First-principles data

crystal; system; method; remark; result
Al(CH3)2Cl* dissociation to Al(CH3)Cl* and CH3* on the Al-terminated θ-CuAl2(001) surface at an acac precoverage of 2.2 nm⁻²; 1.83 nm² cell, acac: acetylacetonate; optB88-vdW//rev-vdW-DF2; "the same calculation in rev-vdW-DF2 missed its lab check on clean surfaces' barriers; the surface itself rearranges; the layer has a lower arrangement that the search missed"; reaction barrier measured from the adsorbed reactant 0.92 eV
non-crystalline Ga2O3; "O vacancy holding one H (charge 0; as H on metal; the missing O was bonded to 3 Ga; nearest metals Ga at 1.7 Å, Ga at 2.0 Å, Ga at 2.2 Å, Ga at 3.0 Å and Ga at 3.4 Å)"; LAK on r²SCAN geometries; "not checked against measurements; a learned potential made the glass; this form is never the stable one in HSE06"; "overall ESR hyperfine broadening from In, Ga and H nuclei (standard deviation σ) 73.2 mT; rms width of the whole ESR spectrum from In, Ga and H hyperfine coupling with the dominant nucleus omitted 43.2 mT; spin PR (fraction of the ~180-atom supercell) 0.050"
monoclinic (P21/c) ZrO2 with La on 3.12% and Ga on 3.12% of cation sites and compensating vacancies on 1.56% of O sites; zero external stress, random alloy modelled by one Zr30LaGaO63 SQS; PBEsol; not checked against measurements; mean optical dielectric constant 5.26
fluorinated α-Al2O3(0001) with 15.3 F/nm²; reaction Al(CH3CN)* + CH3CN(g) → Al(CH3CN)2* at a top Al atom (originally bonded to 3 O and 3 F), 1.37 nm² surface cell; rev-vdW-DF2//r²SCAN+rVV10; "not checked against measurements; a state may be metastable"; ligand-uptake reaction energy -1.04 eV